DFT results

Pb2InNbO6 (space group Amm2, #38) (+2% isotropic strain within the (100) plane) was studied in DFT-PBE, where its mean electron effective mass equals 0.77 electron masses. Within r²SCAN+D3(BJ), WMoP2I2 (space group Pmc2_1, #26) (-3% isotropic strain within the (010) plane) is found to have a volume of 21.4 Å³ per atom. Fe2IrPd (space group P4/mmm, #123) (-0.8% isotropic strain within the (001) plane) was studied in revPBE, where its calculated band gap equals 0.00 eV. CuTlSe2 (space group I-42d) (+1.5% biaxial strain in the (001) plane) was studied in PBE+U, where its energy relative to the unstrained cell equals 1.772 meV/atom and its mean in-plane stress, positive in tension equals 0.703 GPa. In3Al3N5P (space group P3m1, #156) (+1.5% isotropic strain within the (0001) plane) was studied in PET-MAD-S 1.6 (machine-learned potential), where its energy relative to the unstrained cell equals 5.152 meV/atom and its mean in-plane stress, positive in tension equals 3.676 GPa. Within DFT-PBE, Fe3Pb (space group Fm-3m, #225) is found to have a density of states within about 0.2 eV of the Fermi level of 0.855 states/eV per atom, a mean Fermi velocity of 3.313 10⁵ m/s, a spin polarisation near the Fermi level of -43.03 % and a largest spin moment on one atom of 2.619 μB. cristobalite-type BPO4 (-3% isotropic strain within the (001) plane) was studied in DFT-PBE (remark: without LO-TO splitting), where its highest zone-center phonon frequency equals 1080 cm⁻¹. Within DFT-PBE, a nanosheet of Ge2SSe (strained +1.5% along both in-plane axes) is found to have an energy relative to the unstrained cell of 2.661 meV/atom and a mean in-plane stress, positive in tension of 0.672 N/m. Within DFT (r2SCAN), a sheet of SnBiGaTe4 (on the lattice of SnBiSbTe4) is found to have a calculated band gap of 0.00 eV. Within DFT-PBE, PbSb2O6 (space group P-31m) (+1.5% biaxial strain in the (11-20) plane, other dimensions held) is found to have a mean distance to the nearest neighbour of 2.091 Å, a shortest distance from Sb to its first shell of neighbours of 2.022 Å and a longest distance from Sb to its first shell of neighbours of 2.030 Å. Within rSCAN, a nanosheet of Sn3PbO4 (in-plane uniaxial ε = +1.6%, ⊥ shortest lattice translation, other dimensions kept constant) (remark: doubtful) is found to have an electron affinity of 2.74 eV. Sc2Te3 (space group R-3m, #166) was studied in PBE+D3(BJ), where its shear modulus (Hill average) equals 22.39 GPa, its Young's modulus (Hill average) equals 55.02 GPa, its elastic constant C11 equals 75.30 GPa, its elastic constant C12 equals 18.01 GPa and its elastic constant C13 equals 16.52 GPa.